Simulation summary

amorphous In-Ga-Zn-O (In:Ga:Zn = 3:1:2), In atom (bonded to 6 O at 2.09 to 2.29 Å), defect-free, quenched sample 1 by HSE06 on r2SCAN geometries (remark: such values missed their lab check, which had only other elements; a learned potential made the glass) -> C_Q(¹¹⁵In) -157 MHz
amorphous InGaZnO4 (cooled at 270 K/ps), In atom (bonded to 6 O at 2.12 to 2.46 Å), defect-free, quenched sample 6 by DFT (r2SCAN) (remark: such values missed their lab check, which had only other elements; a learned potential made the glass) -> C_Q(¹¹⁵In) 225 MHz, asymmetry ηQ of the quadrupole coupling tensor 0.37
amorphous In-Ga-Zn-O (In:Ga:Zn = 2:1:1), In atom (bonded to 6 O at 2.11 to 2.46 Å), defect-free, quenched sample 6 by r2SCAN with semicore states (remark: such values missed their lab check, which had only other elements; a learned potential made the glass) -> C_Q(¹¹⁵In) 242 MHz
a-InZnO (In:Zn = 1:1), In atom (bonded to 5 O; 3.90 Å from the defect) at an O vacancy (charge +2; the missing O was bonded to 1 In and 3 Zn; nearest metals Zn at 2.3 Å, Zn at 2.3 Å, Zn at 2.5 Å, In at 2.5 Å and Zn at 3.0 Å) by LAK on r2SCAN geometries (remark: such values missed their lab check, which had only other elements; a learned potential made the glass) -> C_Q(¹¹⁵In) 119 MHz
a-InGaO (In:Ga = 3:1), In atom (bonded to 6 O at 2.10 to 2.31 Å), defect-free, quenched sample 1 by LAK on r2SCAN geometries (remark: such values missed their lab check, which had only other elements; a learned potential made the glass) -> C_Q(¹¹⁵In) -173 MHz
amorphous In-Ga-Zn oxide (In:Ga:Zn = 4:2:3), In atom (bonded to 5 O; 3.96 Å from the defect) at an O vacancy (charge 0; the missing O was bonded to 1 In, 1 Ga and 1 Zn; nearest metals Ga at 1.6 Å, Zn at 1.7 Å, In at 2.3 Å, In at 3.0 Å and Zn at 3.1 Å) by LAK on r2SCAN geometries (remark: such values missed their lab check, which had only other elements; a learned potential made the glass) -> C_Q(¹¹⁵In) -226 MHz
a-InZnO (In:Zn = 1:3), In atom (bonded to 5 O; to 6 O without the defect; 2.69 Å from the defect) at an O vacancy (charge 0; the missing O was bonded to 2 In and 2 Zn; nearest metals In at 1.4 Å, Zn at 2.1 Å, In at 2.7 Å, Zn at 3.2 Å and Zn at 3.3 Å) by HSE06 on r2SCAN geometries (remark: such values missed their lab check, which had only other elements; a learned potential made the glass; includes a lasting rearrangement of the glass) -> C_Q(¹¹⁵In) -172 MHz
amorphous In-Ga-Zn-O (In:Ga:Zn = 10:1:1), In atom (bonded to 5 O at 2.03 to 2.29 Å), defect-free, quenched sample 2 by r2SCAN with semicore states (remark: such values missed their lab check, which had only other elements; a learned potential made the glass) -> C_Q(¹¹⁵In) 234 MHz
amorphous In-Ga-Zn-O (In:Ga:Zn = 5:1:6), In atom (bonded to 5 O and 1 H; to 5 O without the defect; 2.17 Å from the defect) at interstitial H (charge -1; as H on metal; nearest metals In at 2.1 Å, In at 2.2 Å, In at 2.2 Å, In at 2.9 Å and Zn at 2.9 Å) by HSE06 on r2SCAN geometries (remark: such values missed their lab check, which had only other elements; a learned potential made the glass; usually not the lowest form at this charge) -> C_Q(¹¹⁵In) -106 MHz
amorphous In-Ga-Zn-O (In:Ga:Zn = 1:2:1), In atom (bonded to 5 O; 2.77 Å from the defect) at interstitial H (charge +1; as a hydroxyl; nearest metals Zn at 2.4 Å, Ga at 2.4 Å, In at 2.4 Å, Ga at 2.8 Å and In at 2.8 Å) by DFT (r2SCAN) (remark: such values missed their lab check, which had only other elements; a learned potential made the glass) -> C_Q(¹¹⁵In) -166 MHz, asymmetry ηQ of the quadrupole coupling tensor 0.81
amorphous In-Ga-Zn-O (In:Ga:Zn = 2:1:3), In atom (bonded to 6 O; 3.09 Å from the defect) at interstitial H (charge -1; as H on metal; nearest metals Zn at 1.6 Å, Zn at 1.9 Å, Zn at 2.1 Å, Zn at 2.3 Å and Zn at 3.0 Å) by DFT (r2SCAN) (remark: such values missed their lab check, which had only other elements; a learned potential made the glass; usually not the lowest form at this charge) -> C_Q(¹¹⁵In) -143 MHz, asymmetry ηQ of the quadrupole coupling tensor 0.64
amorphous In-Ga-Zn-O (In:Ga:Zn = 1:4:1), In atom (bonded to 5 O; 2.69 Å from the defect) at an O vacancy holding two H (charge +2; as one H on metal and a hydroxyl; the missing O was bonded to 3 Ga; nearest metals Ga at 1.8 Å, Ga at 2.4 Å, Ga at 2.8 Å, Ga at 2.9 Å and Ga at 3.1 Å) by DFT (r2SCAN) (remark: such values missed their lab check, which had only other elements; a learned potential made the glass) -> C_Q(¹¹⁵In) -236 MHz, asymmetry ηQ of the quadrupole coupling tensor 0.54
amorphous In-Ga-Zn-O (In:Ga:Zn = 1:1:4), In atom (bonded to 5 O at 1.99 to 2.41 Å), defect-free, quenched sample 3 by DFT (r2SCAN) (remark: such values missed their lab check, which had only other elements; a learned potential made the glass; the sign means little, as η is near 1) -> C_Q(¹¹⁵In) 329 MHz, asymmetry ηQ of the quadrupole coupling tensor 0.93
amorphous In-Ga-Zn-O (In:Ga:Zn = 3:1:1), In atom (neighbours O at 2.12, 2.14, 2.15, 2.22 and 2.34 Å; H at 1.80 Å; nearest metal Zn at 3.10 Å; 1.8 Å from the defect) at interstitial H (charge -1; as H on metal; nearest metals In at 1.8 Å, In at 2.2 Å, Ga at 2.9 Å, In at 3.0 Å and Zn at 3.7 Å) by DFT (r2SCAN) (remark: such values missed their lab check, which had only other elements; a learned potential made the glass; usually not the lowest form at this charge; includes a lasting rearrangement of the glass) -> C_Q(¹¹⁵In) -245 MHz, asymmetry ηQ of the quadrupole coupling tensor 0.48
a-InGaO (In:Ga = 2:1), In atom (bonded to 5 O; 2.80 Å from the defect) at interstitial H (charge -1; as a hydroxyl; nearest metals Ga at 2.4 Å, In at 2.7 Å, In at 2.8 Å, In at 2.8 Å and In at 3.2 Å) by LAK on r2SCAN geometries (remark: such values missed their lab check, which had only other elements; a learned potential made the glass; it may ionize in a larger cell; metals trap two of the electrons, and in HSE06 such forms are almost never as stable as charge +1) -> C_Q(¹¹⁵In) -125 MHz
a-InZnO (In:Zn = 5:1), In atom (with a share of the trapped electrons; neighbours O at 2.10, 2.13, 2.17 and 2.28 Å; nearest metal In at 2.83 Å; 4.34 Å from the defect) at interstitial H (charge -1; as a hydroxyl; nearest metals In at 2.4 Å, In at 2.7 Å, In at 2.7 Å, In at 2.7 Å and In at 2.8 Å) by HSE06 on r2SCAN geometries (remark: such values missed their lab check, which had only other elements; a learned potential made the glass; it may ionize in a larger cell; metals trap two of the electrons, and in HSE06 such forms are almost never as stable as charge +1) -> C_Q(¹¹⁵In) 287 MHz, asymmetry ηQ of the quadrupole coupling tensor 0.59
amorphous In-Ga-Zn-O (In:Ga:Zn = 4:1:1), In atom (neighbours O at 2.06, 2.25, 2.26, 2.27 and 2.29 Å; H at 1.83 Å; nearest metal Zn at 3.12 Å; 1.83 Å from the defect) at interstitial H (charge -1; as H on metal; nearest metals In at 1.8 Å, In at 2.0 Å, In at 2.9 Å, In at 3.0 Å and Ga at 3.0 Å) by HSE06 on r2SCAN geometries (remark: such values missed their lab check, which had only other elements; a learned potential made the glass; usually not the lowest form at this charge) -> C_Q(¹¹⁵In) -348 MHz, asymmetry ηQ of the quadrupole coupling tensor 0.26
a-InZnO (In:Zn = 1:2), In atom (bonded to 7 O; to 6 O without the defect; 2.81 Å from the defect) at interstitial H (charge -1; as a hydroxyl; nearest metals Zn at 2.4 Å, Zn at 2.5 Å, In at 2.6 Å, In at 2.6 Å and In at 2.8 Å) by DFT (r2SCAN) (remark: such values missed their lab check, which had only other elements; a learned potential made the glass; it may ionize in a larger cell; metals trap two of the electrons, and in HSE06 such forms are almost never as stable as charge +1; includes a lasting rearrangement of the glass) -> C_Q(¹¹⁵In) 163 MHz, asymmetry ηQ of the quadrupole coupling tensor 0.76
a-InGaO (In:Ga = 1:1), In atom (bonded to 6 O at 2.10 to 2.55 Å), defect-free, quenched sample 4 by HSE06 on r2SCAN geometries (remark: such values missed their lab check, which had only other elements; a learned potential made the glass; the sign means little, as η is near 1) -> C_Q(¹¹⁵In) 149 MHz
amorphous In-Zn oxide (In:Zn = 2:1), In atom (bonded to 6 O; 3.86 Å from the defect) at an O vacancy holding one H (charge +1; as H on metal; the missing O was bonded to 3 In; nearest metals In at 2.0 Å, In at 2.1 Å, In at 2.8 Å, In at 3.3 Å and In at 3.7 Å) by HSE06 on r2SCAN geometries (remark: such values missed their lab check, which had only other elements; a learned potential made the glass) -> C_Q(¹¹⁵In) -143 MHz
amorphous In-Ga-Zn-O (In:Ga:Zn = 3:2:1), In atom (bonded to 5 O; 3.68 Å from the defect) at interstitial H (charge +1; as a hydroxyl; nearest metals Ga at 2.4 Å, In at 2.6 Å, In at 2.9 Å, In at 2.9 Å and In at 3.1 Å) by HSE06 on r2SCAN geometries (remark: such values missed their lab check, which had only other elements; a learned potential made the glass; includes a lasting rearrangement of the glass) -> C_Q(¹¹⁵In) -428 MHz
amorphous In-Ga-Zn-O (In:Ga:Zn = 2:2:1), In atom (neighbours O at 2.08, 2.18, 2.19 and 2.22 Å; H at 1.76 Å; nearest metal In at 3.30 Å; 1.76 Å from the defect) at interstitial H (charge -1; as H on metal; nearest metals In at 1.8 Å, In at 2.0 Å, Ga at 2.8 Å, In at 3.1 Å and Zn at 3.2 Å) by HSE06 on r2SCAN geometries (remark: such values missed their lab check, which had only other elements; a learned potential made the glass; usually not the lowest form at this charge; the sign means little, as η is near 1) -> C_Q(¹¹⁵In) 373 MHz, asymmetry ηQ of the quadrupole coupling tensor 0.94
amorphous In-Ga oxide (In:Ga = 1:2), In atom (bonded to 6 O at 2.09 to 2.62 Å), defect-free, quenched sample 2 by DFT (r2SCAN) (remark: such values missed their lab check, which had only other elements; a learned potential made the glass) -> C_Q(¹¹⁵In) 247 MHz, asymmetry ηQ of the quadrupole coupling tensor 0.39